Simulation summary

a rearranged m-HfO2(001) slab with HBr adsorbed on the bare surface at an areal density of 0.9 nm⁻² (periodic surface cell, 1.05 nm² in area) was studied in r²SCAN+rVV10, where its mean Bader charge (added Br bonded to 2 Hf) equals -0.68 e and its mean Br-Hf bond length (added Br bonded to 2 Hf) equals 2.787 Å.
Within r²SCAN+rVV10, initially clean β-Si3N4(10-10) with 1.5 N/nm² replaced by F (3 F per N) (periodic surface cell, 1.32 nm² in area) (remark: a rebuilt layer, which a real surface needn't reach) is found to have a mean Bader charge (added F bonded to 1 Si) of -0.86 e and a mean F-Si bond length (added F bonded to 1 Si) of 1.574 Å.